formula & symmetry & system & method & remark & result \\
\hline
In$_{2}$NiYb & Cmcm & -3% uniaxial strain along [010] & OFR2 & - & near-Fermi-level density of states (DOS, window half-width ≈ 0.2 eV) 0.404 states/eV per atom \\
BiIn$_{2}$NiPd & P3m1 & - & PET-OMat-S (machine-learned potential) & without LO-TO splitting & highest Γ-point phonon frequency 157 cm⁻¹ \\
InPd$_{2}$Zr$_{2}$P & I$\bar{4}$2d & +1.5% biaxial strain in the (100) plane & PBEsol & - & optical transition energy (median) 2.372 eV; E$_{strain}$ 4.873 meV atom⁻¹; average of the two in-plane principal stresses (tension taken as positive) 2.686 GPa \\
Ni$_{2}$CoSi$_{3}$ & P4/mmm & - & OFR2 & - & volume per atom 10.7 Å^3/atom \\
TeSeO$_{4}$ & Ima2 & -4.5% biaxial strain in the (100) plane & PBEsol & - & electron band mass 0.40 m0 \\
alpha-Pd$_{3}$Nb & - & - & r2SCAN & - & near-Fermi-level density of states (DOS, window half-width ≈ 0.2 eV) 0.455 states/eV per atom; avg. Fermi velocity v$_{F}$ 4.727 10⁵ m/s \\
In2Al3AsSb4 & R3m & - & PBEsol & - & heat of formation -0.13 eV atom⁻¹ \\
PdRb$_{2}$H$_{6}$ & Fm$\bar{3}$m & +1% biaxial strain in the (001) plane, other dimensions held & LDA+SOC & doubtful & electron band mass 0.69 m0 \\
AlLuH$_{6}$ & R$\bar{3}$m & at 6 GPa & r2SCAN & - & volume per atom 7.5 Å^3/atom \\
C$_{7}$H$_{7}$NO$_{2}$S$_{4}$ & P2$_{1}$/c & at 1 GPa & rVV10 & doubtful & harmonic mean of the directional hole effective masses 4.519 m0 \\
Ga$_{3}$NSb$_{2}$ & P3m1 & - & HSE06 & doubtful: it includes the strain energy of another functional's geometry & heat of formation 0.15 eV atom⁻¹ \\
Al$_{2}$GaTl$_{2}$N$_{5}$ & I$\bar{4}$m2 & on the lattice of In2GaAl2N5 & HSE06 & - & computed electronic band gap 0.87 eV \\